We ran r2SCAN meta-GGA on ZrSi2 in Cmcm (C49 structure, axes c < a < b, in shear on (010) along [100], other stresses relaxed) and found that its ε_⊥ (normal to the slip plane) at shear strain γ = 1.4% is 0.0 %, its ε_⊥ (normal to the slip plane) at shear strain γ = 3.5% is 0.2 %, its ε_⊥ (normal to the slip plane) at shear strain γ = 7% is 0.7 %, its ε_⊥ (normal to the slip plane) at shear strain γ = 10.5% is 1.5 %, its ε_⊥ (normal to the slip plane) at shear strain γ = 14% is 2.7 % and its ε_⊥ (normal to the slip plane) at shear strain γ = 17.5% is 4.4 %.
When GaSb in F-43m, no. 216 (pure shear stress on the (111) plane in the [11-2] direction) is calculated with r2SCAN meta-GGA, the ε_⊥ (normal to the slip plane) at shear strain γ = 1.4% is 0.0 %, the ε_⊥ (normal to the slip plane) at shear strain γ = 3.5% is 0.0 %, the ε_⊥ (normal to the slip plane) at shear strain γ = 7% is 0.1 %, the ε_⊥ (normal to the slip plane) at shear strain γ = 10.5% is 0.2 %, the ε_⊥ (normal to the slip plane) at shear strain γ = 14% is 0.2 % and the ε_⊥ (normal to the slip plane) at shear strain γ = 17.5% is 0.3 %.
We ran r2SCAN meta-GGA on BAs in F-43m, no. 216 ((111)[11-2] shear with a fixed superimposed hydrostatic pressure of 8 GPa, other stresses relaxed to their hydrostatic values, stress and strain in excess of the hydrostatic preload) and found that its ε_⊥ (normal to the slip plane) at shear strain γ = 21% is 0.7 %, its ε_⊥ (normal to the slip plane) at shear strain γ = 24.5% is 0.8 %, its ε_⊥ (normal to the slip plane) at shear strain γ = 28% is 0.8 %, its ε_⊥ (normal to the slip plane) at shear strain γ = 31.5% is 0.8 %, its ε_⊥ (normal to the slip plane) at shear strain γ = 35% is 0.7 % and its ε_⊥ (normal to the slip plane) at shear strain γ = 38.5% is 0.6 %.